First-principles data

NiNdSb (P6_3mc)
functional: r2SCAN meta-GGA
remark: 4f moments left out
net magnetic moment: 0.00 μB/atom

LiYS2 (P-3m1)
functional: r2SCAN+rVV10
net magnetic moment: 0.00 μB/atom

Ba3ClF5 (P4/mmm)
functional: r2SCAN meta-GGA
net magnetic moment: 0.00 μB/atom

NaAs4O6I (P6/mmm)
functional: optB86b-vdW
net magnetic moment: 0.00 μB/atom

Ag2La (Imma)
functional: DFT (PBE)
net magnetic moment: 0.00 μB/atom

lanthanum fluorosulfide (P4/nmm)
functional: r2SCAN+rVV10
net magnetic moment: 0.00 μB/atom

HfO4Te (P2_1/c)
functional: r2SCAN+rVV10
net magnetic moment: 0.00 μB/atom

cubic double perovskite BiBa2SbO6
functional: r2SCAN meta-GGA
net magnetic moment: 0.00 μB/atom

ScSiTe (P4/nmm)
functional: r2SCAN+D4
net magnetic moment: 0.00 μB/atom

PtRhGe (Pnma)
functional: r2SCAN meta-GGA
net magnetic moment: 0.00 μB/atom

ThYH4 (P4/mmm)
functional: r2SCAN+rVV10
net magnetic moment: 0.00 μB/atom

LuOs2BeC (Cmcm)
functional: r2SCAN meta-GGA
net magnetic moment: 0.00 μB/atom

Ir2CdSe4 (Fd-3m)
functional: r2SCAN meta-GGA
net magnetic moment: 0.00 μB/atom

PdNiO4 (P2/m)
functional: r2SCAN+rVV10
net magnetic moment: 0.00 μB/atom

La2As (I4/mmm)
functional: DFT (PBE)
net magnetic moment: 0.00 μB/atom

Sn2SrAs2 (R-3m)
functional: r2SCAN+rVV10
net magnetic moment: 0.00 μB/atom

Sn4Ni4Ta3 (I-42m)
functional: r2SCAN meta-GGA
net magnetic moment: 0.00 μB/atom

rock-salt ThN (Fm-3m)
functional: r2SCAN meta-GGA
net magnetic moment: 0.00 μB/atom

gadolinium oxybromide (Pmmn)
functional: r2SCAN+rVV10
net magnetic moment: 0.00 μB/atom

Re4YSi2 (Cmmm)
functional: DFT (PBE)
net magnetic moment: 0.00 μB/atom

CaLaMg2Si2 (P4mm)
functional: r2SCAN meta-GGA
net magnetic moment: 0.15 μB/atom

SrSiAs2 (I-42d)
functional: r2SCAN meta-GGA
net magnetic moment: 0.00 μB/atom

V2Ti2Ga2N3 (P-3m1)
functional: r2SCAN meta-GGA
remark: the magnetic order is undecided
net magnetic moment: 0.00 μB/atom

Rh3LaB2 (C2/m)
functional: r2SCAN meta-GGA
net magnetic moment: 0.00 μB/atom

thallium tetrachlorogallate (I-42m)
functional: r2SCAN+rVV10
net magnetic moment: 0.00 μB/atom

PbZnF6 (R-3)
functional: r2SCAN meta-GGA
net magnetic moment: 0.00 μB/atom

ordered Sr0.5Ca0.5O (R-3m)
functional: r2SCAN meta-GGA
net magnetic moment: 0.00 μB/atom

Zn4Th2Sb3N2 (I4/mmm)
functional: r2SCAN meta-GGA
net magnetic moment: 0.00 μB/atom

FeSi-type RuGe
functional: r2SCAN+rVV10
net magnetic moment: 0.00 μB/atom

Te2O3F2 (P-1)
functional: r2SCAN+rVV10
net magnetic moment: 0.00 μB/atom

Nb6Mo3O38Se6 (Cm)
functional: HSE06+D3
net magnetic moment: 0.00 μB/atom

SnIrMg (F-43m)
functional: r2SCAN meta-GGA
net magnetic moment: 0.00 μB/atom